Calculated properties

compound & symmetry & case & functional & remark & E$_{surf}$ [J m⁻²] \\
\hline
NbPd$_2$ & I4/mmm, tetragonal & (110) face, 4.7 Å thick & HSEsol & doubtful: it includes the strain energy of another functional's geometry & 2.0 \\
Sc$_4$RuAg$_3$ & P4/mmm, tetragonal & (110) face, 6.9 Å thick & PBEsol & - & 1.4 \\